Computed values

ScZrRh2 in P4/mmm, W substituting for Sc, 1 in 8 by rev-vdW-DF2 (remark: doubtful: it includes the strain energy of another functional's geometry) -> energy of substitution 2.68 eV
Fe₂O₇P₂ in C2/m, #12 by r2SCAN -> enthalpy of formation -2.07 eV per atom
RbLiWO4 in I-4, (100) surface, 14.4 Å film by r2SCAN -> ionization potential 7.20 eV
Si₄Ti₅ in P4₁2₁2, #92, Ga-on-Si substitution (Ga(Si)) (site 2 of 2), 1 out of 16 by PBEsol -> energy of substitution 0.89 eV
Rh₅Ta₄, film, in (100) orientation,, ~8 Å slab cut parallel to {110} of the cubic parent structure, with Co occupying the outermost Rh sites by PBEsol -> calculated band-gap energy 0.00 eV
Pt₂W in C2/m, #12 by r2SCAN -> mean atomic volume 15.2 Å3/atom
Mo₄Ta₅V in P4/mmm, #123, (110) surface plane, 9.0 Å thick by r2SCAN -> near-Fermi-level density of states (DOS, window half-width ≈ 0.2 eV) 0.881 states/eV per atom
YZnSn2, (100) film, about 9 Å thick, with Si for the outermost Sn by PBEsol -> calculated band-gap energy 0.00 eV